Calculated properties

DFT-r2SCAN gives a germanium substitutional on copper in delafossite LaCuO2 (sublattice concentration 1/8) a theoretical energy gap between occupied and unoccupied states of 0.435 eV. DFT-HSE06 predicts that a calcium substitutional on tantalum in TaAs (I41md) (sublattice concentration 1/18) has a theoretical energy gap between occupied and unoccupied states of 0.000 eV.